Calculated properties

formula & space group & case & functional & remark & result \\
\hline
Ba4AsS2 & #63 & no spin & DFT (r2SCAN) & - & ΔEf -1.79 eV/atom \\
Ruddlesden-Popper Fe2Sr3O6 & - & - & DFT (r2SCAN) & - & shear elastic modulus 61 GPa; E-modulus 155 GPa \\
BaMg2P2O8 & #148 & - & DFT (r2SCAN) & - & density ρ 3.97 g cm⁻³; decomposition energy ΔEd (compound minus competing phases) -12 meV/atom; cohesive energy 5.66 eV/atom \\
Ruddlesden–Popper Ti2Sr3O7 & #139 & (110) slab & r²SCAN+U+rVV10 & - & surface energy σ 1.31 J m⁻² \\
SnGeO4 & #82 & - & DFT (r2SCAN) & - & ΔEf -1.58 eV/atom \\
Zn3Ta2O8 & C2/c & - & DFT (r2SCAN) & - & density ρ 7.16 g cm⁻³; decomposition energy ΔEd (compound minus competing phases) -1 meV/atom; cohesive energy 5.75 eV/atom \\
In4AsP3 & Amm2 & - & DD-RSH-CAM with spin-orbit coupling & - & theoretical band gap Eg 1.08 eV \\
Sc4HfN4 & I4/m & - & the RPA on the bulk modulus (on r²SCAN's orbitals) & - & RPA bulk modulus 183 GPa \\
Cu2SrS2 & #164 & - & DFT (r2SCAN) & - & density ρ 5.00 g cm⁻³; decomposition energy ΔEd (compound minus competing phases) 40 meV/atom; cohesive energy 4.18 eV/atom \\
Ag3TeS & P-1 & - & r²SCAN+rVV10 & - & net spin moment 0.00 Bohr magnetons per atom \\
Tl2RbGeS3 & #12 & - & G0W0@r²SCAN & - & lowest direct Eg^QP (G0W0 from r2SCAN) 2.92 eV; Eg,dir − Eg (G0W0 on r2SCAN) 0.19 eV \\
Ga3Mn2 & #83 & - & DFT (r2SCAN) & metallic, and in good metals electrons carry most of the heat & Debye velocity vD 3.11 km s⁻¹; maximum sound velocity over all directions 4.95 km s⁻¹; minimum sound velocity over all directions 2.52 km s⁻¹; polycrystalline acoustic impedance 35.2 MRayl; minimum lattice thermal conductivity at 300 K (Cahill model) 0.89 W/m-K \\